DFT results

| crystal | system | functional | remark | result |
|---|---|---|---|---|
| interstitial molecular O2 in low-density amorphous InGaZnO4 (ρ = 4.75 g/cm³) | averaged over sites bordering voids, Fermi level at the bottom of the conduction band, O2 gas as reference | HSE06 (relaxed in HSE06) | a learned potential made the glass; not checked against measurements, and a related check on crystals missed; without dispersion | defect formation energy E^f[X^q] for q = -1 -0.55 eV; defect formation energy E^f[X^q] for q = -2 -0.57 eV |
| Al-terminated Al3Ta(110) with 17.2 H per nm² preadsorbed plus a further adsorbed H atom | in-plane cell area 1.4 nm² | optB88-vdW//rev-vdW-DF2 | the same calculation in rev-vdW-DF2 missed its lab check on clean surfaces; the surface itself rearranges; the search may have missed a lower arrangement of the layer; may include a further rebuilding of the surface | E_f [reference species: H2(g)] -0.31 eV; adsorption energy penalty vs. the clean surface (positive = weaker binding) -0.36 eV |
| Ir(cyclo[CH2CH2CHCHCH2CHCHCH])(MeCp) adsorbed on Ir(100) | - | rev-vdW-DF2 | this method missed its lab check; an adsorbate's ring lies on the surface, and has nearly left its metal; close to its periodic image, so may depend on the cell's size | formation energy w.r.t. Ir(s) + CH4(g) + H2(g) 10.35 eV |
| SiHI2 on Ru/Si-terminated RuSi(110) (CsCl type) with 12.3 F/nm² precoverage | in-plane cell area 0.97 nm² | RPBE//rev-vdW-DF2 | the same calculation in rev-vdW-DF2 missed its lab check on clean surfaces; the surface itself rearranges; the layer rearranges into a lower form than its reference; the layer has a lower arrangement that the search missed; may include a further rebuilding of the surface | E_form (ref. HI(g), SiH4(g), H2(g)) -0.72 eV |